At the r2SCAN+U level, MnIn2TiO6 (R3) shows an elastic constant (C11) of 292 GPa, an elastic constant (C12) of 154 GPa, an elastic constant (C13) of 106 GPa, an elastic constant (C33) of 220 GPa, an elastic constant (C44) of 57.1 GPa and an elastic constant (C14) of 14.7 GPa.
According to r2SCAN+U+rVV10, MgV6O5F19 (P1) has an elastic constant (C11) of 83.3 GPa, an elastic constant (C12) of 20.8 GPa, an elastic constant (C13) of 26.7 GPa, an elastic constant (C22) of 91.7 GPa, an elastic constant (C23) of 28.4 GPa and an elastic constant (C33) of 33.9 GPa.
According to r2SCAN meta-GGA, BaSbF5 (Pbcm) has an elastic constant (C11) of 53.6 GPa, an elastic constant (C12) of 15.4 GPa, an elastic constant (C13) of 24.3 GPa, an elastic constant (C22) of 46.1 GPa, an elastic constant (C23) of 19.9 GPa and an elastic constant (C33) of 53.5 GPa.
According to r2SCAN+U, Mn2P4O13 (P21/c) has an elastic constant (C44) of 38.8 GPa, an elastic constant (C55) of 42.3 GPa, an elastic constant (C66) of 51.4 GPa, an elastic constant (C15) of 18.9 GPa, an elastic constant (C25) of 0.8 GPa and an elastic constant (C35) of 21.0 GPa.
At the r2SCAN meta-GGA level, RhIr3Si4 (Pm) shows an elastic constant (C11) of 490 GPa, an elastic constant (C12) of 143 GPa, an elastic constant (C13) of 157 GPa, an elastic constant (C22) of 256 GPa, an elastic constant (C23) of 194 GPa and an elastic constant (C33) of 417 GPa.
At the r2SCAN+U+rVV10 level, KMnBr3 (Pnma) shows an elastic constant (C11) of 31.9 GPa, an elastic constant (C12) of 18.3 GPa, an elastic constant (C13) of 18.6 GPa, an elastic constant (C22) of 47.9 GPa, an elastic constant (C23) of 15.6 GPa and an elastic constant (C33) of 39.7 GPa.
At the r2SCAN meta-GGA level, Zr4Zn2O (C2/m) shows an elastic constant (C46) of 9.4 GPa.
According to r2SCAN meta-GGA, cadmium pyrophosphate (P-1) has an elastic constant (C11) of 183 GPa, an elastic constant (C12) of 66.6 GPa, an elastic constant (C13) of 41.4 GPa, an elastic constant (C22) of 137 GPa, an elastic constant (C23) of 39.6 GPa and an elastic constant (C33) of 116 GPa.
According to r2SCAN+U, SrCrF4 (C2/c) has an elastic constant (C44) of 28.8 GPa, an elastic constant (C55) of 8.2 GPa, an elastic constant (C66) of 30.0 GPa, an elastic constant (C15) of 2.9 GPa, an elastic constant (C25) of -4.0 GPa and an elastic constant (C35) of 3.8 GPa.
At the r2SCAN meta-GGA level, Ba2Rh2In (C2/c) shows an elastic constant (C11) of 83.2 GPa, an elastic constant (C12) of 37.3 GPa, an elastic constant (C13) of 49.9 GPa, an elastic constant (C22) of 65.2 GPa, an elastic constant (C23) of 42.1 GPa and an elastic constant (C33) of 89.4 GPa.
According to r2SCAN meta-GGA, CaLa2Au3 (Cmmm) has an elastic constant (C11) of 97.8 GPa, an elastic constant (C12) of 55.0 GPa, an elastic constant (C13) of 51.3 GPa, an elastic constant (C22) of 84.8 GPa, an elastic constant (C23) of 41.3 GPa and an elastic constant (C33) of 87.8 GPa.
At the r2SCAN meta-GGA level, VPd4Au (Pmmm) shows an elastic constant (C44) of 95.5 GPa, an elastic constant (C55) of 37.5 GPa and an elastic constant (C66) of 88.5 GPa.
According to r2SCAN meta-GGA, Gd2Re3B6 (C2/c) has an elastic constant (C11) of 452 GPa, an elastic constant (C12) of 150 GPa, an elastic constant (C13) of 121 GPa, an elastic constant (C22) of 402 GPa, an elastic constant (C23) of 141 GPa and an elastic constant (C33) of 404 GPa.
According to r2SCAN meta-GGA, Y2CdGe2 (P4/mbm) has an elastic constant (C11) of 120 GPa, an elastic constant (C12) of 56.4 GPa, an elastic constant (C13) of 58.3 GPa, an elastic constant (C33) of 139 GPa, an elastic constant (C44) of 74.3 GPa and an elastic constant (C66) of 60.3 GPa.
According to r2SCAN meta-GGA, Ba7In13 (P-3m1) has an elastic constant (C11) of 66.4 GPa, an elastic constant (C12) of 18.6 GPa, an elastic constant (C13) of 20.5 GPa, an elastic constant (C33) of 64.3 GPa, an elastic constant (C44) of 21.4 GPa and an elastic constant (C14) of -3.4 GPa.
At the r2SCAN meta-GGA level, TaPt9Al2 (P4/mmm) shows an elastic constant (C11) of 355 GPa, an elastic constant (C12) of 202 GPa, an elastic constant (C13) of 205 GPa, an elastic constant (C33) of 349 GPa, an elastic constant (C44) of 120 GPa and an elastic constant (C66) of 123 GPa.